1. shorted capacitor of polar (Pca21) Hf0.5Zr0.5O2 (001) on Ti-ended TiN(111) and under RuAl(110), 8 cation planes thick, ordered alloy, rock-salt TiN and CsCl-type RuAl strained to fit the film, abrupt single-domain model, polarization counted from cubic fluorite, polarized away from the top interface: LDA on r2SCAN+rVV10 geometries (remark: the same calculation in HSE06 missed its lab check; the film became distorted at an interface) n-type Schottky barrier with polarisation pointing away from the interface 1.24 eV, electron barrier height for polarization directed toward the interface 0.26 eV, EF − EV at the interface that the polarisation points away from 2.70 eV, hole SBH at the interface on the head side of the polarization vector 3.68 eV
2. short-circuited Ru(0001)/HfO2(111)/Ru(0001) capacitor with a polar Pca2_1 film, 6 cation planes thick, hcp Ru strained to fit the film, abrupt single-domain model, polarization counted from cubic fluorite, with 1/2 F added for each outermost cation at its top interface, polarized toward the top interface: HSE06 band edges on the r2SCAN+rVV10 line-up (remark: this method missed its lab check) n-type Schottky barrier with polarisation pointing away from the interface 2.61 eV, electron barrier height for polarization directed toward the interface 2.68 eV, EF − EV at the interface that the polarisation points away from 3.57 eV, hole SBH at the interface on the head side of the polarization vector 3.50 eV
3. a shorted capacitor of tetragonal (P4mm) PbZr0.5Ti0.5O3 (001) between Pd(001) electrodes, 16 cation planes thick, ending in (Zr,Ti)O2 below and PbO above, ordered alloy, fcc Pd strained to fit the film, single domain, polarized toward the top interface: PBEsol with a finer k-mesh on r2SCAN+rVV10 geometries (remark: the same calculation in HSE06 missed its lab check; sensitive to the k-mesh; sensitive to spin) n-type Schottky barrier with polarisation pointing away from the interface 1.55 eV, electron barrier height for polarization directed toward the interface 1.73 eV, EF − EV at the interface that the polarisation points away from 0.84 eV, hole SBH at the interface on the head side of the polarization vector 0.66 eV
4. metal-ferroelectric-metal stack of (111)-oriented Pca2_1 Hf0.5Zr0.5O2 and Pt(111) electrodes at zero bias, 6 cation planes thick, ordered alloy, fcc Pt strained to fit the film, abrupt single-domain model, polarization counted from cubic fluorite, with 1/2 O added and 1/2 H added for each outermost cation at its top interface, polarized toward the top interface: TASK on r2SCAN+rVV10 geometries (remark: the same calculation in HSE06 missed its lab check; an electrode reconstructed) n-type Schottky barrier with polarisation pointing away from the interface 2.99 eV, electron barrier height for polarization directed toward the interface 3.26 eV, EF − EV at the interface that the polarisation points away from 2.32 eV, hole SBH at the interface on the head side of the polarization vector 2.05 eV
5. w-Al0.67Sc0.33N(0001) capacitor (Mo(110) electrodes, shorted, V = 0), 8 cation planes thick, ordered alloy with zigzag chains of the rarer cation, bcc Mo strained to fit the film, abrupt single-domain model, with Sc in place of all the outermost cations at its top interface, polarized toward the top interface: HSE06 band edges on the r2SCAN+rVV10 line-up (remark: this method missed its lab check) n-type Schottky barrier with polarisation pointing away from the interface 1.35 eV, electron barrier height for polarization directed toward the interface 2.62 eV, EF − EV at the interface that the polarisation points away from 2.95 eV, hole SBH at the interface on the head side of the polarization vector 1.68 eV
6. a shorted capacitor of wurtzite Ga0.67Sc0.33N (0001) between V-ended VN(111) electrodes, 8 cation planes thick, ordered alloy with zigzag chains of the rarer cation, rock-salt VN strained to fit the film, single domain: spin-polarized r2SCAN+rVV10 on geometries relaxed without spin (remark: the same calculation in HSE06 missed its lab check; an interface reacted; rough, as the potential in the film isn't linear) n-type Schottky barrier with polarisation pointing away from the interface 1.17 eV, electron barrier height for polarization directed toward the interface 1.21 eV, EF − EV at the interface that the polarisation points away from 2.26 eV, hole SBH at the interface on the head side of the polarization vector 2.22 eV
7. short-circuited Re(0001)/Hf0.5Zr0.5O2(001)/Re(0001) capacitor with a polar Pca2_1 film, cation-ordered monodomain film of 8 cation layers, hcp Re electrodes strained to the film lattice, sharp interfaces, P relative to cubic fluorite: LDA on r2SCAN+rVV10 geometries (remark: the same calculation in HSE06 missed its lab check; the electrode is strained by up to 5.5%) n-type Schottky barrier with polarisation pointing away from the interface 1.27 eV, electron barrier height for polarization directed toward the interface 2.10 eV, EF − EV at the interface that the polarisation points away from 2.75 eV, hole SBH at the interface on the head side of the polarization vector 1.91 eV
8. a shorted capacitor of polar (Pca21) Hf0.5Zr0.5O2 (001) between Ti-ended TiN(111) electrodes, 8 cation planes thick, ordered alloy, rock-salt TiN strained to fit the film, abrupt single-domain model, polarization counted from cubic fluorite, with Ru in place of the metal of the electrode's first plane at its top interface, polarized away from the top interface: HSE06 band edges on the r2SCAN+rVV10 line-up (remark: this method missed its lab check; the film became distorted at an interface) n-type Schottky barrier with polarisation pointing away from the interface 1.76 eV, electron barrier height for polarization directed toward the interface 0.79 eV, EF − EV at the interface that the polarisation points away from 3.96 eV, hole SBH at the interface on the head side of the polarization vector 4.94 eV
9. tetragonal-phase (P4mm) KNbO3(001) with NbO2-terminated SrNbO3(001) top and bottom contacts shorted together, 17 cation planes thick, ending in KO, cubic perovskite SrNbO3 strained to fit the film, started as one domain, polarity named as it started: r2SCAN+rVV10 (remark: the same calculation in HSE06 missed its lab check; the film split into two opposed domains, so its polarization and field are only means; sensitive to the k-mesh; carriers spilled into the film in r2SCAN+rVV10, so barriers and fields reflect a pinned band edge, not the interface; rough, as the potential in the film isn't linear) n-type Schottky barrier with polarisation pointing away from the interface -0.46 eV, electron barrier height for polarization directed toward the interface -0.45 eV, EF − EV at the interface that the polarisation points away from 2.40 eV, hole SBH at the interface on the head side of the polarization vector 2.39 eV
10. FE Hf0.5Zr0.5O2(001) (Pca2_1) between Si-terminated CoSi2(001) plates with no voltage across them, 8 cation planes thick, ordered alloy, fluorite-type CoSi2 strained to fit the film, abrupt single-domain model, polarization counted from cubic fluorite, with 1/2 F added for each outermost cation at its top interface, polarized toward the top interface: LDA on r2SCAN+rVV10 geometries (remark: the same calculation in HSE06 missed its lab check; the electrode is strained by up to 5.1%) n-type Schottky barrier with polarisation pointing away from the interface 1.20 eV, electron barrier height for polarization directed toward the interface 1.23 eV, EF − EV at the interface that the polarisation points away from 2.77 eV, hole SBH at the interface on the head side of the polarization vector 2.73 eV
11. WZ Al0.86B0.14N(0001) between (0001)-oriented titanium plates with no voltage across them, 8-cation-layer film, minority cations ordered in zigzag chains, hcp-Ti electrodes strained to the film lattice, monodomain: r2SCAN+rVV10 (remark: the same calculation in HSE06 missed its lab check; an electrode reconstructed; an interface reacted) n-type Schottky barrier with polarisation pointing away from the interface 1.60 eV, electron barrier height for polarization directed toward the interface 1.60 eV, EF − EV at the interface that the polarisation points away from 3.13 eV, hole SBH at the interface on the head side of the polarization vector 3.13 eV
12. short-circuited IrO2(100)/Pca2_1-Hf0.5Zr0.5O2(001)/IrO2(100) heterostructure with each electrode terminated by its O plane, 8 cation planes thick, ordered alloy, rutile IrO2 strained to fit the film, abrupt single-domain model, polarization counted from cubic fluorite, with 1 O added for each outermost cation at its top interface, polarized toward the top interface: PBEsol on r2SCAN+rVV10 geometries (remark: the same calculation in HSE06 missed its lab check; carriers spilled into the film in r2SCAN+rVV10, so barriers and fields reflect a pinned band edge, not the interface) n-type Schottky barrier with polarisation pointing away from the interface 3.20 eV, electron barrier height for polarization directed toward the interface 4.50 eV, EF − EV at the interface that the polarisation points away from 0.89 eV, hole SBH at the interface on the head side of the polarization vector -0.41 eV